First-principles data

complex of a Ga vacancy and added H near the a-Al₂O₃/a-InGaZnO₄ heterointerface, 2.2 Å into the a-InGaZnO₄ from interface 1 / r2SCAN (remark: one site in one model; includes a wider rearrangement of the stack; the passivant doesn't stay bonded at the defect; an unsure charge correction; not checked against measurements) / binding energy (positive if bound) relative to interstitial H 4.7 Å into the amorphous InGaZnO4 (Fermi level at the VBM of amorphous InGaZnO4): 0.08 eV